r²SCAN+D3(BJ) predicts that Al₂SnI₆ (R3, no. 146) has a volume per atom of 41 Å³ per atom.